First-principles data

Formula, Symmetry, Method, Mass density [g/cc], Average nearest-neighbor distance ⟨dNN⟩ [Å], Cell length a [Å], Lattice parameter b [Å], Cell parameter along the c axis [Å], Average nearest-neighbor distance at the 3-coordinate Te site [Å]
SnPtTe4, "Imma, No. 74", r²SCAN, 7.153, 2.747, 8.063, 8.304, 11.43, 2.825